orthorhombic MnGeO<sub>2</sub> in Cmc2<sub>1</sub>, +1% isotropic strain within the (010) plane by HSE06 → computed lowest direct band-gap energy E<sub>dir</sub> 2.769 eV, maximum local spin moment 4.479 μB
trigonal Ce<sub>2</sub>S<sub>2</sub>Te in P-3m1 by r²SCAN → computed bandgap energy 0.00 eV
orthorhombic SrHgF<sub>4</sub> in Cmcm by PET-MAD-S 1.6 (machine-learned potential) → lowest ω<sub>opt</sub>(Γ) (< 0 if imaginary) -94.31 cm-1
monoclinic ZrNiSi<sub>3</sub> in P2/m by HSE06 → formation energy from the elements -0.67 eV per atom
CoPt4 in I4/mmm, +1.6% biaxial strain in the (001) plane by LDA → total magnetic moment per atom 0.53 μB per atom
VF3 in C2/m by r2SCAN+D3(BJ) → total magnetic moment per atom 0.50 μB per atom
orthorhombic CaZnTi<sub>4</sub>O<sub>8</sub> in Amm2 by HSE06 (remark: doubtful) → computed bandgap energy 0.91 eV
rhombohedral Ta<sub>2</sub>Nb<sub>2</sub>VC<sub>5</sub> in R3m, +1.5% isotropic strain within the (0001) plane by r²SCAN (remark: doubtful) → strain energy 8.246 meV per atom
monoclinic Cs<sub>2</sub>KHTe<sub>2</sub>O<sub>8</sub> in C2/m by MACE-MPA-0 (machine-learned potential) → lowest ω<sub>opt</sub>(Γ) (< 0 if imaginary) -326.9 cm-1
trigonal Hf<sub>2</sub>ZrS<sub>4</sub>Se<sub>2</sub> in P-3m1 by SevenNet-0+D3(BJ) (machine-learned potential) → C<sub>44</sub> 12.23 GPa, Poisson's ratio (Hill) 0.261
tetragonal Rb<sub>2</sub>NaHoF<sub>6</sub> in I4/m by HSE06 → computed bandgap energy 7.65 eV
tetragonal Mn<sub>3</sub>Co<sub>4</sub> in I4mm by MEAM (force field) → lowest ω<sub>opt</sub>(Γ) (< 0 if imaginary) 109.9 cm-1
Cd5Mg2Te7 in R3m by mTASK → computed bandgap energy 2.42 eV
orthorhombic ordered Ti<sub>3</sub>Al<sub>0.5</sub>Ga<sub>0.5</sub>N in Amm2 by LDA → mean density of states in a window of roughly ±0.2 eV centred on E<sub>F</sub> 0.626 states/eV per atom
monoclinic C<sub>14</sub>H<sub>24</sub>N<sub>2</sub>NiO<sub>15</sub>P<sub>4</sub> in C2/c, at p = 2 GPa by r2SCAN+rVV10 → maximum local spin moment 1.677 μB
rhombohedral Cr<sub>2</sub>CdC in R3m, at the lattice parameters of Cr<sub>2</sub>AlC by r²SCAN → compression modulus 288 GPa